Q: What does PBE+D3(BJ) give for CrVS4 (P2/m) (+2% biaxial strain in the (001) plane)?
A: The lattice constant a is 5.527 Å, the unit-cell parameter b is 3.262 Å, the lattice parameter c is 5.451 Å, the theoretical density is 3.906 g/cm^3, the nearest-neighbor distance averaged over all atoms is 2.332 Å and the shortest V–neighbor distance in the first coordination shell is 2.331 Å.